diamond cubic silicon in Fd3̄m, Fe interstitial complexed with a substitutional B dopant (Feᵢ–B_{Si}), charge +1, spin 2, about Cs symmetry, nucleus: Si with 4 Si at 2.36 to 2.42 Å and 1 Fe at 2.74 Å, 2.74 Å from the atom with the most spin by DD-PBE0 on HSE06 geometries -> atomic spin population (Voronoi partitioning) 0.031 electrons
4H-silicon carbide in P6₃mc, C vacancy defect complexed with a C vacancy defect (Vac_{C}–Vac_{C}), 4H polytype, charge +1, spin 1/2, on the hexagonal site of C and the quasi-cubic site of C, about Cs symmetry, nucleus: Si with 4 C at 1.88 to 1.92 Å, 3.09 Å from the atom with the most spin, mean of 2 alike by HSE06 -> atomic spin population (Voronoi partitioning) 0.006 electrons, local p-channel spin population (PAW-sphere projection) 0.002 electrons, N_d↑ − N_d↓ in the atom's PAW sphere 0.001 electrons
beta-silicon nitride in P6₃/m, Mn on the Si site (Mn_{Si}), charge 0, spin 3/2, about Cs symmetry, nucleus: Mn with 4 N at 1.80 to 1.85 Å, part of the defect and with the most spin by HSE06 -> atomic spin population (Voronoi partitioning) 2.813 electrons, s-orbital spin population in the atom's PAW sphere 0.016 electrons, local p-channel spin population (PAW-sphere projection) 0.033 electrons, N_d↑ − N_d↓ in the atom's PAW sphere 2.729 electrons
monoclinic HfO2 in P21/c, vacancy of O next to a vacancy of O, charge +1, spin 1/2, on the O site with 4 Hf at a mean 2.20 Å and the O site with 3 Hf at a mean 2.08 Å, about C1 symmetry, nucleus: Hf with 7 O at 2.04 to 2.25 Å, 3.39 Å from the atom with the most spin by r²SCAN on HSE06 geometries -> atomic spin population (Voronoi partitioning) 0.005 electrons